First-principles data

Q: What does ωB97M-V//ωB97X-D3(BJ) give for gaseous VCl3(SMe) (name: trichloro(methanethiolato)vanadium)?
A: The V 3d character of the orbital vacated on vertical ionization is 74 %, the Cl 3p character of the orbital vacated on vertical ionization is 20 % and the rms radius of the hole orbital for vertical ionization is 1.4 Å.

Task: estimate the ωB97M-V//ωB97X-D3(BJ) result for gaseous V(O)H (name: hydridooxovanadium).
Answer: V 3d character of the orbital vacated on vertical ionization 78 %, V 4s character of the orbital vacated on vertical ionization 12 %, H 1s character of the orbital vacated on vertical ionization 7 % and rms radius of the hole orbital for vertical ionization 1.2 Å